Calculated properties

| Compound | System | Theory | Remark | Result |
|---|---|---|---|---|
| unsupported 6-cation-layer HfO2 (100) slab cleaved from the monoclinic P21/c phase | NH3 coverage of 2 per 27 Å² on each side | HSE06 on r2SCAN+rVV10 geometries | not checked against measurements; the lowest empty level may be a vacuum state; sensitive to the arrangement of H; the k-mesh can miss a band edge | electron affinity (mean of both faces) 0.57 eV; calculated band gap (counting any surface states) 4.6 eV |
| a free-standing (001) film of 6 cation layers cut from antipolar orthorhombic (Pbca) Hf0.5Zr0.5O2 | indexed on a 10.0 × 5.2 × 5.1 Å cell, Hf and Zr in alternate planes, at +3% biaxial strain, bare | r2SCAN+rVV10 | not checked against measurements; the k-mesh can miss a band edge | electron affinity (from the bulk band edge, mean of both faces) 3.94 eV |
| a free-standing (110) film of 6 cation layers cut from tetragonal (P42/nmc) ZrO2 | indexed on a 3.6 × 3.6 × 5.2 Å cell, with 2 NH3 taken up on each face per 26 Å² cell | r2SCAN+rVV10 | not checked against measurements; it may have no barrier to the lower form; sensitive to the arrangement of H; only metastable; the k-mesh can miss a band edge | electron affinity (from the bulk band edge, mean of both faces) 0.90 eV |
| 6-cation-layer brookite TiO2(100) slab in vacuum | indices referred to a 9.2 × 5.4 × 5.1 Å cell, in-plane lattice parameters optimized, as-cut areas used, clean surfaces | HSE06 on r2SCAN+rVV10 geometries | not checked against measurements; the k-mesh can miss a band edge | electron affinity (from the bulk band edge, mean of both faces) 5.01 eV |